Task: estimate the HSE12s+SOC result for Ba₂TlSbO₆ [I4/m, no. 87] (at 8 GPa).
Answer: lowest optical phonon frequency at Γ (imaginary shown as negative) 50.08 cm-1

Q: What does DFT-r2SCAN give for Pt₄Pd [R3̄m, no. 166] (remark: without LO-TO splitting)?
A: The maximum zone-center phonon frequency (no LO-TO splitting) is 201 cm-1.

Task: estimate the r²SCAN+D3(BJ)-ATM result for cesium hexafluoroosmate(V) [R3̄, no. 148].
Answer: maximum spin magnetic moment on a single atom 1.674 μB

Q: What does MACE-MPA-0 (machine-learned potential) give for MoSi2-type HfPd₂?
A: The atomic volume is 17.4 Å³/atom.

Task: estimate the PET-OMAD-S+D3(BJ) (machine-learned potential) result for CsRbNa₂S₂ [P4mm, no. 99].
Answer: lowest optical phonon frequency at Γ (imaginary shown as negative) 63.82 cm-1

Task: estimate the DFT-r2SCAN result for ScWB2 [Amm2].
Answer: ρ(300 K) 15.8 micro-ohm cm

Task: estimate the DFT-r2SCAN result for BeCd₃S₂Se₂ [R3m, no. 160] (+1% biaxial strain in the (10-10) plane, other dimensions held) (remark: doubtful).
Answer: average electronic part of the relative permittivity 5.841 and orientationally averaged refractive index in the long-wavelength limit 2.417

Q: What does HSE06+D3 give for Sc₂Cl₂I₃Br [P1, no. 1]?
A: The theoretical energy band gap is 3.44 eV.

Task: estimate the PBEsol on HSE06 bands + SOC result for InGaAl₂Sb₄ [P4̄m2, no. 115].
Answer: mean mobility of electrons over crystal directions at 300 K 2544 cm2/V·s, mobility of electrons within the basal plane at T = 300 K 2460 cm2/V·s, μ_e,∥c (300 K) 2712 cm2/V·s, orientation-averaged mobility of holes at 300 K 519.9 cm2/V·s, basal-plane hole mobility at 300 K 531.6 cm2/V·s and hole mobility parallel to c at T = 300 K 496.3 cm2/V·s

Q: What does DFT-PBEsol give for In₃Al₂P₅ [I4̄m2, no. 119]?
A: The formation enthalpy is -0.34 eV atom⁻¹.

Task: estimate the DFT-HSE06 result for Cd₂GeSiN₄ [I4̄, no. 82].
Answer: theoretical energy band gap 2.53 eV

Task: estimate the DFT (LDA) result for Al₃BSb₃As [Amm2, no. 38].
Answer: formation enthalpy -0.04 eV atom⁻¹

Task: estimate the GAM result for B₂NP [Pmc2₁, no. 26].
Answer: formation enthalpy -0.08 eV atom⁻¹

Q: What does DFT-r2SCAN give for Ga₂BP₃ [Cmc2₁, no. 36] (-1.5% uniaxial strain along [010])?
A: The longest P–neighbour distance in the first coordination sphere is 2.052 Å and the avg. transverse strain ε_T is 0.266 %.

Task: estimate the SevenNet-0 (machine-learned potential) result for Zr₄C₂SbS [P6̄m2, no. 187].
Answer: lowest optical phonon frequency at Γ (imaginary shown as negative) 59.26 cm-1

Q: What does DFT-r2SCAN give for InB₂NSb₂ [Cm, no. 8]?
A: The atomic volume is 18.9 Å³/atom.